Computed values

Crystal; Space group; Theory; Remark; Total magnetic moment per atom [μB/atom]
In2Ga3As3S3; Pmm2; r2SCAN+rVV10; -; 0.00
Bi12ScO20; I23; DFT (r2SCAN); -; 0.00
TiCrC2; P63/mmc; DFT (PBEsol); -; 0.00
Bi2TiO5; Cmc21; hybrid DFT (HSE06); -; 0.00
ordered Cd0.8Zn0.2Te; R3m; DFT (r2SCAN); -; 0.00
CaSc2O4; Fd-3m; r2SCAN+U; -; 0.00
Bi2OSe2; P4/nmm; HSE06+D3; -; 0.00
C15 LuCo2; -; DFT (r2SCAN); -; 0.73
YMoC2; Pnma; DFT (PBEsol); -; 0.00
Y2SiTe; I41/amd; DFT (r2SCAN); -; 0.00
MnP-type zirconium monotelluride; -; r2SCAN+rVV10; -; 0.00
Mg6Cd3Tl; P21/m; DFT (r2SCAN); -; 0.00
Ho4PtCu3; Pm; DFT (r2SCAN); 4f moments left out; 0.00
Zn3In2Te6; R3; DFT (r2SCAN); -; 0.00
CuGaSiSe4; I-4; hybrid DFT (HSE06); -; 0.00
La3BiO7; Cmcm; r2SCANh; -; 0.00
La4CoSn; C2/m; DFT (PBEsol); -; 0.00
half-Heusler ScPtBi; -; DFT (r2SCAN); -; 0.00
ScPd2In4; P4/mmm; DFT (r2SCAN); -; 0.00
Sc3Zr3N4; C2/m; DFT (r2SCAN); -; 0.00
CsCl-type strontium oxide; -; PBE0; -; 0.00
La2ZnBi4; P-4m2; r2SCAN+rVV10; -; 0.00
Sc4In2O9; P-1; r2SCAN+rVV10; -; 0.00
Cu2ZnO4; I41/amd; DFT (r2SCAN); -; 0.00
calcium squarate; I41/amd; DFT (r2SCAN); -; 0.00
NdNiRuGe2; P4/nmm; DFT (r2SCAN); 4f moments left out; 0.00
In2V2O7; C2/m; DFT (r2SCAN); -; 0.00
ordered HfSe1.5S1.5; Pm; r2SCAN+rVV10; -; 0.00
Li2HgGeO4; Pmn21; hybrid DFT (HSE06); -; 0.00
NiGaSn; F-43m; DFT (PBEsol); -; 0.00
bismuth monotelluride; P-3m1; optB86b-vdW; -; 0.00
MgVO3; P-1; r2SCAN+U; -; 0.00